First-principles data

According to r2SCAN+rVV10, a free-standing (010) film of 10 cation layers cut from β (C2/m) Ga2O3 (indexed on a 12.2 × 3.0 × 5.8 Å cell, with 2 H2O taken up on each face per 69 Å² cell) (remark: not checked against measurements; sensitive to the arrangement of H) has a cation layer 1 effective coordination number (layers numbered from the higher-vacuum-level side) of 3.9, a cation layer 2 effective coordination number (layers numbered from the higher-vacuum-level side) of 4.4, a cation layer 3 effective coordination number (layers numbered from the higher-vacuum-level side) of 4.9, a cation layer 4 effective coordination number (layers numbered from the higher-vacuum-level side) of 4.9, a cation layer 5 effective coordination number (layers numbered from the higher-vacuum-level side) of 4.9 and a cation layer 6 effective coordination number (layers numbered from the higher-vacuum-level side) of 4.9.